Computed values

α-cristobalite SiO₂(101) surface with 4.9 single silanol groups per nm², band of the O-H stretch of hydrogen-bonded OH bonded to Si (2 modes per cell) at the reacting site before the step Hf-O-H* + ZnEt2 → Hf-O-ZnEt* + C2H6 (earlier: HfCl4 binds at O-H and loses Cl as HCl, then H2O replaces the grafted group's Cl with OH, releasing HCl (three times)), slab model with a cell area of 1.6 nm² / DFT-PBEsol (remark: not checked against measurements; rough, from few k-points) / absolute IR intensity A per cell (E ∥ surface, both directions summed): 3400 km/mol